Simulation summary

Compound & System & Theory & Remark & Thermochemical threshold E$_{th}$(0 K) [eV] \\
\hline
the gas-phase dissociative ionization e⁻ + ZnCl(OAc) → Zn(OAc) + Cl⁺ + 2 e⁻ & - & CCSD(T)//ωB97X-D3(BJ) & not checked against measurements & 17.41 \\
gas-phase dissociative electron attachment e⁻ + BCl2(iPr-amd) → BCl(iPr-amd)⁻ + Cl & iPr-amd: N,N'-diisopropylacetamidinato & B2GP-PLYP-D3(BJ)//ωB97X-D3(BJ) & not checked against measurements & 3.91 \\
gas-phase dissociative electron attachment e⁻ + Ru(CO)2(tBu-dad) → Ru(CO)2⁻ + tBu-dad & tBu-dad: 1,4-di-tert-butyl-1,4-diazabutadiene & B2GP-PLYP-D3(BJ)//ωB97X-D3(BJ) & not checked against measurements; a ground state's spin is unsure & 1.38 \\
gas-phase dissociative ionization Pt(CO)$_{2}$(thf) + e⁻ → Pt(CO)$_{2}$⁺ + C4H8O + 2 e⁻ & thf: tetrahydrofuran & ωB97M-V//ωB97X-D3(BJ) & not checked against measurements; far from the other functionals & 8.99 \\
the gas-phase dissociative ionization e⁻ + Co(tBu-dad)2 → Co(tBu-dad)⁺ + tBu-dad + 2 e⁻ & tBu-dad: 1,4-di-tert-butyl-1,4-diazabutadiene & r²SCAN-D4//ωB97X-D3(BJ) & not checked against measurements & 8.99 \\
gas-phase dissociative ionization e⁻ + AsH2(NMe2) → AsH2 + NMe2⁺ (rearranged) + 2 e⁻ & - & B2GP-PLYP-D3(BJ)//ωB97X-D3(BJ) & not checked against measurements & 8.02 \\
gas-phase dissociative ionization e⁻ + Hf(OMe)4(NMe3) → Hf(OMe)4⁺ + NMe3 + 2 e⁻ & - & r²SCAN-D4//ωB97X-D3(BJ) & not checked against measurements & 9.50 \\
gas-phase dissociative ionization e⁻ + SnMe3(NMe2) → SnMe2(NMe2)⁺ + CH3 + 2 e⁻ & - & CCSD(T)//ωB97X-D3(BJ) & not checked against measurements & 8.81 \\